Crystal & System & Functional & Remark & Initial-state Ga 1s core-level binding energy shift relative to the Ga average in the defect-free film [eV] & Defect-induced initial-state shift in the Ga 1s binding energy of the same atom [eV] \\
\hline
amorphous Ga-Zn oxide (Ga:Zn = 1:5) & Ga atom (neighbours O at 1.83, 1.84 and 1.86 Å; H at 1.60 Å; nearest metal Zn at 2.89 Å; 1.6 Å from the defect) at an O vacancy holding one H (charge +1; as H on metal; the missing O was bonded to 1 Ga and 3 Zn; nearest metals Ga at 1.8 Å, Zn at 2.0 Å, Zn at 2.5 Å, Zn at 2.7 Å and Ga at 3.2 Å) & r²SCAN & not checked against measurements; a learned potential made the glass; without the cell's charged background, about 0.2 eV higher per unit of positive charge; with the core hole its sign may differ & 0.56 & 0.33 \\
amorphous Ga2O3 & Ga atom (with a share of the trapped electrons; neighbours O at 1.92, 2.01, 2.01 and 2.11 Å; nearest metal Ga at 2.46 Å; 3.34 Å from the defect) at interstitial H (charge -1; as a hydroxyl; nearest metals Ga at 2.5 Å, Ga at 2.6 Å, Ga at 3.1 Å, Ga at 3.1 Å and Ga at 3.2 Å) & r²SCAN & not checked against measurements; a learned potential made the glass; metals trap two of the electrons; includes a lasting rearrangement of the glass; without the cell's charged background, about 0.2 eV higher per unit of positive charge; with the core hole its sign may differ & -0.49 & 0.20 \\
amorphous In-Ga-O with In:Ga = 1:5 & Ga atom (bonded to 4 O; to 5 O without the defect; 2.13 Å from the defect) at an O vacancy holding two H (charge +2; as one H on metal and a hydroxyl; the missing O was bonded to 3 Ga; nearest metals Ga at 1.8 Å, Ga at 2.1 Å, Ga at 2.1 Å, Ga at 3.1 Å and Ga at 3.6 Å) & r²SCAN & not checked against measurements; a learned potential made the glass; without the cell's charged background, about 0.2 eV higher per unit of positive charge; with the core hole its sign may differ & 0.66 & 0.75 \\
amorphous In-Ga oxide (In:Ga = 1:2) & Ga atom (bonded to 4 O; to 5 O without the defect; 3.40 Å from the defect) at interstitial H (charge -1; as a hydroxyl; nearest metals Ga at 2.4 Å, Ga at 2.6 Å, In at 2.7 Å, Ga at 2.9 Å and In at 2.9 Å) & r²SCAN & not checked against measurements; a learned potential made the glass; metals trap two of the electrons, and in HSE06 such forms are almost never as stable as charge +1; includes a lasting rearrangement of the glass; without the cell's charged background, about 0.2 eV higher per unit of positive charge; with the core hole its sign may differ & 0.04 & 0.47 \\
amorphous InGaZnO4 (cooled at 270 K/ps) & Ga atom (bonded to 5 O; 3.75 Å from the defect) at an O vacancy with one H 2.3 Å away (charge -1; as H on metal; the missing O was bonded to 2 In and 2 Zn; the metals nearest to the vacant site are Zn at 1.6 Å, In at 1.8 Å, Zn at 1.9 Å, In at 2.3 Å and Ga at 3.4 Å) & r²SCAN & not checked against measurements; a learned potential made the glass; it may ionize in a larger cell; metals trap two of the electrons, and in HSE06 such forms are almost never as stable as charge +1; without the cell's charged background, about 0.2 eV higher per unit of positive charge; with the core hole its sign may differ & -0.26 & -0.02 \\
amorphous Ga-Zn-O with Ga:Zn = 1:1 & Ga atom (bonded to 5 O; 3.63 Å from the defect) at interstitial H (charge -1; as H on metal; nearest metals Zn at 1.6 Å, Zn at 2.0 Å, Zn at 3.2 Å, Ga at 3.2 Å and Zn at 3.5 Å) & r²SCAN & not checked against measurements; a learned potential made the glass; usually not the lowest form at this charge; without the cell's charged background, about 0.2 eV higher per unit of positive charge; with the core hole its sign may differ & 0.14 & 0.08 \\
amorphous Ga-Zn-O with Ga:Zn = 5:1 & Ga atom (with a share of the trapped electrons; neighbours O at 1.82, 1.85, 1.90 and 1.91 Å; nearest metal Ga at 2.80 Å; 2.4 Å from the defect) at an O vacancy (charge 0; the missing O was bonded to 3 Ga; nearest metals Ga at 1.5 Å, Ga at 1.8 Å, Ga at 2.4 Å, Zn at 3.2 Å and Ga at 3.5 Å) & r²SCAN & not checked against measurements; a learned potential made the glass; with the core hole its sign may differ & 0.15 & 0.11 \\
amorphous In-Ga-Zn oxide (In:Ga:Zn = 2:3:1) & Ga atom (bonded to 5 O; to 4 O without the defect; 3.88 Å from the defect) at an O vacancy with one H 3.9 Å away (charge -1; as H on metal; the missing O was bonded to 1 In, 2 Ga and 1 Zn; the metals nearest to the vacant site are Zn at 1.5 Å, Ga at 1.8 Å, Ga at 2.1 Å, Zn at 2.6 Å and In at 3.6 Å) & r²SCAN & not checked against measurements; a learned potential made the glass; metals trap two of the electrons, and in HSE06 such forms are almost never as stable as charge +1; without the cell's charged background, about 0.2 eV higher per unit of positive charge; with the core hole its sign may differ & -0.09 & -0.08 \\
amorphous In-Ga-Zn oxide (In:Ga:Zn = 1:2:1) & Ga atom (bonded to 4 O; 3.79 Å from the defect) at an O vacancy (charge +2; the missing O was bonded to 2 In, 1 Ga and 1 Zn; nearest metals In at 2.3 Å, In at 2.5 Å, Ga at 2.5 Å, Zn at 2.5 Å and In at 3.3 Å) & r²SCAN & not checked against measurements; a learned potential made the glass; without the cell's charged background, about 0.2 eV higher per unit of positive charge; with the core hole its sign may differ & -0.42 & -0.22 \\
amorphous In-Ga-O with In:Ga = 2:1 & Ga atom (bonded to 5 O; 3.96 Å from the defect) at an O vacancy holding two H (charge 0; as two H on metals; the missing O was bonded to 2 In and 2 Ga; nearest metals In at 1.9 Å, Ga at 2.1 Å, In at 2.1 Å, Ga at 2.9 Å and Ga at 3.4 Å) & r²SCAN & not checked against measurements; a learned potential made the glass; includes a lasting rearrangement of the glass; with the core hole its sign may differ & -0.12 & -0.05 \\
amorphous Ga-Zn-O with Ga:Zn = 1:2 & Ga atom (bonded to 4 O; 3.92 Å from the defect) at an O vacancy holding one H (charge +1; as H on metal; the missing O was bonded to 1 Ga and 3 Zn; nearest metals Ga at 1.8 Å, Zn at 2.3 Å, Zn at 2.4 Å, Zn at 2.5 Å and Zn at 3.6 Å) & r²SCAN & not checked against measurements; a learned potential made the glass; without the cell's charged background, about 0.2 eV higher per unit of positive charge; with the core hole its sign may differ & 0.23 & -0.07 \\
amorphous Ga-Zn oxide (Ga:Zn = 2:1) & Ga atom (neighbours O at 1.80, 1.81 and 1.86 Å; H at 1.61 Å; nearest metal Ga at 3.04 Å; 1.61 Å from the defect) at an O vacancy holding one H (charge +1; as H on metal; the missing O was bonded to 3 Ga; nearest metals Ga at 1.7 Å, Ga at 2.1 Å, Ga at 3.0 Å, Ga at 3.0 Å and Zn at 3.1 Å) & r²SCAN & not checked against measurements; a learned potential made the glass; without the cell's charged background, about 0.2 eV higher per unit of positive charge; with the core hole its sign may differ & 0.35 & 0.19 \\
a-In–Ga–Zn–O with cation ratio In:Ga:Zn = 2:1:3 & Ga atom (bonded to 4 O; 3.19 Å from the defect) at interstitial H (charge -1; as a hydroxyl; nearest metals Zn at 2.1 Å, Zn at 2.3 Å, Zn at 2.4 Å, In at 2.5 Å and In at 2.7 Å) & r²SCAN & not checked against measurements; a learned potential made the glass; the structure isn't a minimum in HSE06; metals trap two of the electrons, and in HSE06 such forms are almost never as stable as charge +1; includes a lasting rearrangement of the glass; without the cell's charged background, about 0.2 eV higher per unit of positive charge; with the core hole its sign may differ & -0.08 & -0.13 \\
amorphous In-Ga-O with In:Ga = 1:1 & Ga atom (bonded to 5 O; to 4 O without the defect; 3.68 Å from the defect) at an O vacancy holding one H (charge -1; as H on metal; the missing O was bonded to 3 In and 1 Ga; nearest metals Ga at 1.9 Å, In at 2.4 Å, In at 2.6 Å, In at 2.7 Å and In at 3.1 Å) & r²SCAN & not checked against measurements; a learned potential made the glass; it may ionize in a larger cell; metals trap two of the electrons, and in HSE06 such forms are almost never as stable as charge +1; includes a lasting rearrangement of the glass; without the cell's charged background, about 0.2 eV higher per unit of positive charge; with the core hole its sign may differ & 0.09 & 0.23 \\
a-In–Ga–Zn–O with cation ratio In:Ga:Zn = 1:1:4 & Ga atom (bonded to 4 O; 3.32 Å from the defect) at an O vacancy with one H 2.1 Å away (charge -1; as H on metal; the missing O was bonded to 1 Ga and 2 Zn; the metals nearest to the vacant site are Ga at 1.5 Å, Zn at 1.6 Å, Zn at 1.9 Å, Ga at 3.3 Å and Zn at 3.4 Å) & r²SCAN & not checked against measurements; a learned potential made the glass; it may ionize in a larger cell; metals trap two of the electrons, and in HSE06 such forms are almost never as stable as charge +1; without the cell's charged background, about 0.2 eV higher per unit of positive charge; with the core hole its sign may differ & -0.10 & -0.04 \\
amorphous In-Ga-Zn oxide (In:Ga:Zn = 1:3:2) & Ga atom (bonded to 4 O; 3.74 Å from the defect) at an O vacancy (charge +2; the missing O was bonded to 2 Ga and 1 Zn; nearest metals Ga at 1.9 Å, Zn at 2.1 Å, Ga at 2.6 Å, Ga at 3.2 Å and Zn at 3.3 Å) & r²SCAN & not checked against measurements; a learned potential made the glass; without the cell's charged background, about 0.2 eV higher per unit of positive charge; with the core hole its sign may differ & 0.46 & 0.37 \\